Calculated properties

SnMoSe4, ultrathin sheet, +2.4% in-plane uniaxial strain perpendicular to the shortest lattice vector; GGA-PBE; lattice constant a: 3.412 Å; lattice constant b: 6.849 Å; mean distance to the nearest neighbour: 2.597 Å; height between the outermost atoms: 3.359 Å; shortest distance from Se to its first shell of neighbours: 2.529 Å; longest distance from Se to its first shell of neighbours: 2.885 Å